Computed values

compound; space group; method; remark; result
tetragonal Ga2PSb; I-42d; DFT (PBEsol); -; highest zone-centre vibration of the computed cell 353.1 cm⁻¹
tetragonal ZnAgCsSe2; I-4m2; DFT (PBEsol); doubtful: it relaxed to a cell whose proportions differ from the given one's by over 8%; highest zone-centre vibration of the computed cell 178.8 cm⁻¹
La2SeSF2; Imm2; DFT (PBEsol); -; "highest zone-centre vibration of the computed cell 355.7 cm⁻¹; energy of mixing from LaSF and LaSeF in the P-6m2 structure 6.677 meV/atom"
rhombohedral PtTiSnSe6; R3; r2SCAN+D3(BJ); -; highest zone-centre vibration of the computed cell 248.6 cm⁻¹
tetragonal Sn2CdMgP4; I-4; HSE06 hybrid DFT; -; "highest zone-centre vibration of the computed cell 364.5 cm⁻¹; energy of mixing from CdSnP2 and MgSnP2 in the I-42d structure -0.856 meV/atom"
orthorhombic Au2SrBa4S4O4; Immm; r2SCAN meta-GGA; -; highest zone-centre vibration of the computed cell 480.9 cm⁻¹
monoclinic AlY2Cu3O6; C2/m; MACE-MPA-0 (machine-learned potential); -; highest zone-centre vibration of the computed cell 665.2 cm⁻¹
tetragonal GaP; P4_2/mnm; DFT-LDA; -; highest zone-centre vibration of the computed cell 412.2 cm⁻¹